Within r2SCAN, the (10-10) surface of strontium gallium germanide SrGaGe (P63/mmc) (terminated by a half layer of Sr over GaGe) is found to have a work function φ of 3.16 eV.
an intermetallic Ca2MnPt3(01-12) slab (R-3m) (terminated by Ca over 2 Pt) was studied in r2SCAN, where its work function φ equals 2.67 eV.
Within r2SCAN, the (101) surface of Sc2HfAlC (P4/mmm) (ending in ScHf over ScAlC) is found to have a work function φ of 3.17 eV.
a CdSnAsP(01-12) slab (R3m) (terminated by a half layer of Cd over Sn) was studied in r2SCAN+rVV10, where its work function φ equals 4.11 eV.